PET-MAD-S 1.6 (machine-learned potential) predicts that Sc₄InN₅ (R-3m, No. 166) has a C44 of 126.6 GPa, a Poisson's ratio (Voigt–Reuss–Hill average) of 0.206, a polycrystalline longitudinal elastic wave velocity vl of 8.592 km s⁻¹, a S-wave velocity of the polycrystalline material of 5.227 km s⁻¹ and a θD^el of 761.4 K.